## amorphous Sb50S25Se25
r2SCAN+rVV10 results
remark: a learned potential made the glass
phonon heat capacity Cv(500 K) in the harmonic approximation: 0.276 kJ/(kg K)
phonon heat capacity Cv(600 K) in the harmonic approximation: 0.278 kJ/(kg K)

## a-Al2O3, B at an interstitial site, site-averaged, EF at the VBM, referenced to α-rhombohedral B
r2SCAN meta-GGA results
remark: the same calculation in HSE06 failed its lab check; a learned potential made the glass
defect formation enthalpy in charge state +3: -5.56 eV
defect formation enthalpy in charge state +2: -2.24 eV
defect formation enthalpy in charge state +1: -0.39 eV